Calculations on a shorted capacitor of polar (Pca21) Hf0.5Zr0.5O2 (001) between W(110) electrodes (8 cation planes thick, ordered alloy, bcc W strained to fit the film, abrupt single-domain model, polarization counted from cubic fluorite, with Ti in place of the metal of the electrode's first plane at its top interface, polarized away from the top interface, at the interface that the polarization points away from) with r2SCAN+rVV10 (remark: not checked against measurements) yield an areal density of contacts from the film's O to the electrode's Ti of 22.7 per nm², a shortest length of contacts from the film's O to the electrode's Ti of 1.98 Å, a mean length of contacts from the film's O to the electrode's Ti of 2.12 Å, an areal density of contacts from the film's Zr to the electrode's Ti of 15.1 per nm², a shortest length of contacts from the film's Zr to the electrode's Ti of 2.91 Å and a mean length of contacts from the film's Zr to the electrode's Ti of 3.56 Å.